monoclinic ZrSnSe$_4$ (zirconium tin selenide) in P2$_1$/m, two-dimensional structure, 2L by rVV10 -> conduction band minimum below the vacuum level 5.47 eV
trigonal Al5 As3 In1 P3 in P3m1 by hybrid DFT (HSE06) -> electronic DOS in a window of about ±0.4 eV centered on the Fermi energy 0.165 states/eV per atom
BeCd2SeTe2 in Imm2, neutral Cd-on-Te antisite (next to 4 Cd), 30-atom cell by MN12-SX -> calculated largest eigenvalue gap in the neighborhood of the Fermi level 1.750 eV, calculated ε(lowest unoccupied) − ε(highest occupied) 1.750 eV
Ni5Al3 in Cmmm, Pt substituting for Ni (next to 6 Al and 7 Ni), 1 in 20 by DFT (r2SCAN) -> energy of substitution -0.67 eV
rhombohedral Al7 As4 P3 in R3m, Ge dopant on an Al site (site 2 of 7), 1 in every 21 substituted by optB88-vdW -> calculated largest eigenvalue gap in the neighborhood of the Fermi level 1.066 eV, calculated ε(lowest unoccupied) − ε(highest occupied) 0.000 eV
tetragonal YAuO (yttrium gold oxide) in P4/nmm, (100) face, 3.8-Å-thick slab by DFT (PBEsol) -> conduction band minimum below the vacuum level 3.62 eV
orthorhombic Cs$_2$AgCuO$_4$ (cesium silver copper oxide) in Amm2, (010) face, 7.8-Å-thick slab by DFT (PBEsol) -> conduction band minimum below the vacuum level 3.23 eV
KMnSbI6 in P312, (11-20) surface, 3.8 Å film by DFT (PBEsol) -> magnetic moment 0.56 μB/atom